Simulation summary

Calculations on a Si atom occupying a P lattice site (site 4 of 6) in trigonal AlB₂P₃ (space group #156) (1/18 substitution) with SevenNet-0 (machine-learned potential) yield a ΔE_sub of 1.40 eV. With r²SCAN, we obtain for a S atom occupying a Cl lattice site in tetragonal AuAgCs₂Cl₂Br₄ (space group #139) (1/8 substitution) a ΔE_sub of 2.74 eV. With PBEsol, we obtain for a P atom occupying a Te lattice site (site 6 of 8) in monoclinic ordered Cd₀.₃₇₅Hg₀.₆₂₅Te (space group #8) (1/16 substitution) a ΔE_sub of 1.02 eV. With r²SCAN, we obtain for a C atom occupying a N lattice site (site 2 of 2) in hexagonal InZr₄N₃ (space group #194) (1/18 substitution) a ΔE_sub of 1.31 eV. Calculations on an I atom occupying a Te lattice site (next to 3 Ge and 3 Sc) in a sheet of ScGeTe₃ (1/12 substitution) with r²SCAN yield a ΔE_sub of -0.83 eV. With PBEsol, we obtain for a Co atom occupying a Cu lattice site in monoclinic Al₂CuTi₃ (space group #10) (1/4 substitution) a ΔE_sub of -0.23 eV. With MACE-MPA-0 (machine-learned potential), we obtain for a Zr atom occupying an Al lattice site in cubic AlFe₃ (space group #225) (1/8 substitution) a ΔE_sub of 1.23 eV. Calculations on La substituting for Y (14-fold site) in Y4RuPt3 (space group P4/mmm) (1 in 16) with PBEsol yield a ΔE_sub of 0.52 eV. With PBEsol, we obtain for an Ag atom occupying an Au lattice site in trigonal Zn₂AuY₃ (space group #164) (1/6 substitution) a ΔE_sub of 1.07 eV. With BEEF-vdW, we obtain for I substituting for S (site 2 of 3) in Cu2ZnSiS4 (space group Pmn21) (1 in 16) (remark: doubtful: it includes the strain energy of another functional's geometry) a ΔE_sub of 2.64 eV. Calculations on a Sc atom occupying a Mg lattice site in chalcopyrite MgSiAs₂ (1/16 substitution) with HSE06 (remark: doubtful: it includes the strain energy of another functional's geometry) yield a ΔE_sub of 0.34 eV. Calculations on Mn substituting for Cu in Ti3Ru2Cu (space group P4/mmm) (1 in 4) with HSE06 yield a ΔE_sub of 0.69 eV. With optB88-vdW, we obtain for a Sn atom occupying a Si lattice site in beta-Mg₂Si (1/16 substitution) (remark: doubtful: it includes the strain energy of another functional's geometry) a ΔE_sub of 0.09 eV. Calculations on a Cd atom occupying an Al lattice site in MoSi2-type AlCr₂ (1/9 substitution) with r²SCAN+rVV10 yield a ΔE_sub of 2.03 eV. Calculations on Se substituting for B in WB (space group C2/c) (1 in 14) with r²SCAN+SOC (remark: doubtful: it includes the strain energy of another functional's geometry) yield a ΔE_sub of 6.52 eV. With TM, we obtain for Au substituting for Sn (next to 3 S and 3 Se) in Pb3Sn3S4Se2 (space group P-1) (1 in 9) (remark: doubtful: it includes the strain energy of another functional's geometry) a ΔE_sub of 1.64 eV.